r²SCAN+rVV10 predicts that KSrAs (Pnma, no. 62) has a calculated Kane parameter Ep for the transition across the lowest direct bandgap of 0.00 eV and a calculated optical absorption edge minus bandgap of 0.23 eV.
DFT-r2SCAN predicts that Sn2TeSe (R3m) has a calculated Kane parameter Ep for the transition across the lowest direct bandgap of 1.83 eV.
DFT-r2SCAN predicts that Rb2BiH (Cmcm, no. 63) has a calculated Kane parameter Ep for the transition across the lowest direct bandgap of 0.00 eV and a calculated optical absorption edge minus bandgap of 0.20 eV.
r²SCAN+rVV10 predicts that K2PdC2 (P-3m1, no. 164) has a calculated Kane parameter Ep for the transition across the lowest direct bandgap of 2.38 eV.
DFT-r2SCAN gives LiCa3NbN4 (I4_1/a, no. 88) a calculated Kane parameter Ep for the transition across the lowest direct bandgap of 0.27 eV.
r²SCAN+rVV10 gives KSn3As3 (Pnma, no. 62) a calculated Kane parameter Ep for the transition across the lowest direct bandgap of 0.00 eV.
r²SCAN+rVV10 predicts that La2Si4CN6 (Pnma) has a calculated Kane parameter Ep for the transition across the lowest direct bandgap of 0.00 eV.
r²SCAN+rVV10 gives K2Sn2O3 (I2_13, no. 199) a calculated Kane parameter Ep for the transition across the lowest direct bandgap of 3.79 eV.
r²SCAN+rVV10 gives MgAl2S4 (R-3m, no. 166) a calculated Kane parameter Ep for the transition across the lowest direct bandgap of 0.62 eV.
DFT-r2SCAN predicts that Rb3SnP3S8 (Cmcm, no. 63) has a calculated Kane parameter Ep for the transition across the lowest direct bandgap of 0.00 eV.
DFT-r2SCAN predicts that CsInF2 (C2/c, no. 15) has a calculated Kane parameter Ep for the transition across the lowest direct bandgap of 2.79 eV.
DFT-r2SCAN predicts that SnBr2 (Pnma, no. 62) has a calculated Kane parameter Ep for the transition across the lowest direct bandgap of 1.00 eV.
DFT-r2SCAN predicts that NH4In2I3 (P3m1, no. 156) (gap: HSE06, wavelength: 1064, thickness: 500) has a calculated Kane parameter Ep for the transition across the lowest direct bandgap of 0.05 eV.
DFT-r2SCAN predicts that kesterite-type Cu2ZnGeSe4 has a calculated Kane parameter Ep for the transition across the lowest direct bandgap of 1.81 eV.
DFT-r2SCAN gives wolframite-type ScTaO4 (P2/c, no. 13) a calculated Kane parameter Ep for the transition across the lowest direct bandgap of 0.33 eV.
r²SCAN+rVV10 gives SrCuTeF (P4/nmm, no. 129) a calculated Kane parameter Ep for the transition across the lowest direct bandgap of 0.00 eV.